Simulation summary

Task: estimate the DFT-PBEsol result for tetragonal Hf-Cu-Al compound HfCuAl5 (P4/mmm, #123).
Answer: density of states N(E) averaged over approximately E_F ± 0.4 eV 0.430 states/eV per atom

Q: What does optPBE-vdW give for neutral antisite nickel on the gallium sublattice in monoclinic La-Ni-Ga compound La2Ni3Ga2 (P21/m, #11) (28-atom simulation cell)?
A: The density of states N(E) averaged over approximately E_F ± 0.4 eV is 0.698 states/eV per atom.

Task: estimate the HSE03 result for a substitutional boron impurity at the carbon site (next to 3 Mo and 3 Ta) in hexagonal Ta2Mo5C3N4 (P-6m2, #187) (11.1% B doping).
Answer: density of states N(E) averaged over approximately E_F ± 0.4 eV 0.363 states/eV per atom

Task: estimate the DFT (LDA) result for tetragonal Ba-Rh-Pt-In compound BaRhPtIn2 (P4/nmm, #129).
Answer: density of states N(E) averaged over approximately E_F ± 0.4 eV 0.489 states/eV per atom

Q: What does hybrid DFT (HSE06) give for a substitutional iodine impurity at the selenium site in rhombohedral Y8SiSe3S4 (R-3m, #166) (substitution level 1/6)?
A: The density of states N(E) averaged over approximately E_F ± 0.4 eV is 0.306 states/eV per atom.

Q: What does DFT (r2SCAN) give for a neutral aluminum-site vacancy (10-fold site) in rhombohedral Mn-Co-Al compound MnCo2Al4 (R-3m, #166) (42-atom simulation cell)?
A: The density of states N(E) averaged over approximately E_F ± 0.4 eV is 0.427 states/eV per atom, the spin polarization near the Fermi level is -6.92 %, the total magnetic moment per cell is 2.63 μ_B and the largest local spin magnetic moment μ_spin is 3.356 μ_B.

Q: What does hybrid DFT (HSE06) give for Hf4PdGa (P4/mcc)?
A: The density of states N(E) averaged over approximately E_F ± 0.4 eV is 0.782 states/eV per atom.

Task: estimate the hybrid DFT (HSE06) result for a neutral copper self-interstitial in trigonal Ag-Cu compound Ag8Cu (P-3m1, #164) (36-atom simulation cell).
Answer: density of states N(E) averaged over approximately E_F ± 0.4 eV 0.232 states/eV per atom

Task: estimate the DFT (LDA) result for a substitutional tantalum impurity at the niobium site in trigonal zirconium niobium telluride ZrNbTe4 (P-3m1, #164) (substitution level 1/4).
Answer: density of states N(E) averaged over approximately E_F ± 0.4 eV 0.524 states/eV per atom

Task: estimate the DFT-PBEsol result for a substitutional cadmium impurity at the indium site (site 1 of 5) in rhombohedral Au-In-Sn compound Au4In5Sn3 (R3m, #160) (20% Cd doping).
Answer: density of states N(E) averaged over approximately E_F ± 0.4 eV 0.339 states/eV per atom

Q: What does DFT (r2SCAN) give for a neutral Au interstitial in Y3Pt2Au3 (P31m) (24-atom cell)?
A: The density of states N(E) averaged over approximately E_F ± 0.4 eV is 0.504 states/eV per atom.

Q: What does optB86b-vdW give for Ru2Ni5Ge2Si2 (P3m1)?
A: The density of states N(E) averaged over approximately E_F ± 0.4 eV is 0.588 states/eV per atom.

Task: estimate the rVV10 result for Cl substituting for Te (site 1 of 5) in Hf3ZrSe3Te5 (P3m1) (1 in 20).
Answer: density of states N(E) averaged over approximately E_F ± 0.4 eV 0.302 states/eV per atom

Q: What does DFT-PBEsol give for monoclinic ZrAsS (C2/m, #12)?
A: The density of states N(E) averaged over approximately E_F ± 0.4 eV is 0.197 states/eV per atom.

Task: estimate the GAM result for a neutral Ru vacancy in Hf2RuZn (P4/mmm) (32-atom cell).
Answer: density of states N(E) averaged over approximately E_F ± 0.4 eV 0.493 states/eV per atom

Q: What does DFT (r2SCAN) give for In substituting for Fe (next to 3 Fe and 5 Si) in Fe11Si5 (Pm-3m) (9.09% In)?
A: The density of states N(E) averaged over approximately E_F ± 0.4 eV is 0.561 states/eV per atom, the spin polarization near the Fermi level is -36.21 %, the total magnetic moment per cell is 21.56 μ_B and the largest local spin magnetic moment μ_spin is 2.807 μ_B.